Calculated properties

* a-In–Ga–Zn–O with cation ratio In:Ga:Zn = 2:3:1, O atom (bonded to 2 In and 1 Ga; 3.38 Å from the defect) at interstitial H (charge +1; as a hydroxyl; nearest metals Ga at 2.5 Å, In at 2.6 Å, In at 2.8 Å, In at 2.8 Å and In at 3.1 Å): DFT-r2SCAN (remark: such values missed their lab check; a learned potential made the glass) NQCC C_Q for ¹⁷O 5.26 MHz, electric field gradient asymmetry parameter 0.45
* a-InGaZnO4 obtained at a quenching rate of 270 K ps⁻¹, O atom (bonded to 3 In and 1 Ga; to 2 In and 1 Ga without the defect; 3.56 Å from the defect) at an O vacancy holding one H (charge -1; as H on metal; the missing O was bonded to 1 In, 1 Ga and 2 Zn; nearest metals Ga at 1.7 Å, Zn at 1.9 Å, In at 2.1 Å, Zn at 2.2 Å and Zn at 3.4 Å): HSE06 on r²SCAN geometries (remark: such values missed their lab check; a learned potential made the glass; metals trap two of the electrons, and in HSE06 such forms are almost never as stable as charge +1) NQCC C_Q for ¹⁷O 3.29 MHz
* amorphous indium gallium oxide with an atomic In:Ga ratio of 1:5, O atom (bonded to 1 In and 2 Ga; 3.20 Å from the defect) (the lower in coupling of 2 such) at an O vacancy (charge 0; the missing O was bonded to 3 Ga; nearest metals Ga at 1.4 Å, Ga at 1.6 Å, Ga at 2.8 Å, Ga at 3.2 Å and Ga at 3.4 Å): DFT-r2SCAN (remark: such values missed their lab check; a learned potential made the glass) NQCC C_Q for ¹⁷O 4.33 MHz, electric field gradient asymmetry parameter 0.38
* amorphous indium gallium oxide with an atomic In:Ga ratio of 3:1, O atom (bonded to 4 In; 2.76 Å from the defect) at an O vacancy (charge +2; the missing O was bonded to 2 In and 2 Ga; nearest metals Ga at 2.0 Å, Ga at 2.1 Å, In at 2.6 Å, In at 2.7 Å and In at 3.6 Å): DFT-r2SCAN (remark: such values missed their lab check; a learned potential made the glass) NQCC C_Q for ¹⁷O 1.94 MHz, electric field gradient asymmetry parameter 0.42
* amorphous gallium zinc oxide with an atomic Ga:Zn ratio of 2:1, O atom (bonded to 2 Ga and 1 Zn; 2.55 Å from the defect) at an O vacancy (charge +2; the missing O was bonded to 3 Ga and 1 Zn; nearest metals Ga at 2.4 Å, Ga at 2.4 Å, Ga at 2.5 Å, Zn at 2.7 Å and Zn at 3.0 Å): LAK on r²SCAN geometries (remark: such values missed their lab check; a learned potential made the glass; includes a lasting rearrangement of the glass; the sign means little, as η is near 1) NQCC C_Q for ¹⁷O -5.46 MHz
* amorphous gallium zinc oxide with an atomic Ga:Zn ratio of 1:5, O atom (bonded to 1 Ga and 3 Zn; 3.88 Å from the defect) at interstitial H (charge -1; as a hydroxyl; nearest metals Zn at 2.3 Å, Zn at 2.4 Å, Zn at 2.5 Å, Ga at 2.5 Å and Zn at 2.7 Å): LAK on r²SCAN geometries (remark: such values missed their lab check; a learned potential made the glass; metals trap two of the electrons, and in HSE06 such forms are almost never as stable as charge +1; includes a lasting rearrangement of the glass) NQCC C_Q for ¹⁷O -1.49 MHz
* amorphous indium zinc oxide with an atomic In:Zn ratio of 2:1, O atom (bonded to 1 In and 3 Zn; to 2 In and 3 Zn without the defect; 3.71 Å from the defect) at interstitial H (charge -1; as H on metal; nearest metals In at 1.8 Å, Zn at 2.2 Å, Zn at 2.5 Å, In at 2.7 Å and In at 3.0 Å): DFT-r2SCAN (remark: such values missed their lab check; a learned potential made the glass; usually not the lowest form at this charge; includes a lasting rearrangement of the glass) NQCC C_Q for ¹⁷O 1.67 MHz, electric field gradient asymmetry parameter 0.53
* amorphous gallium zinc oxide with an atomic Ga:Zn ratio of 5:1, O atom (bonded to 3 Ga and 1 Zn; to 2 Ga and 1 Zn without the defect; 2.84 Å from the defect) at interstitial H (charge -1; as H on metal; nearest metals Ga at 1.5 Å, Zn at 2.0 Å, Ga at 3.0 Å, Ga at 3.3 Å and Ga at 3.3 Å): HSE06 on r²SCAN geometries (remark: such values missed their lab check; a learned potential made the glass; usually not the lowest form at this charge; includes a lasting rearrangement of the glass) NQCC C_Q for ¹⁷O 3.61 MHz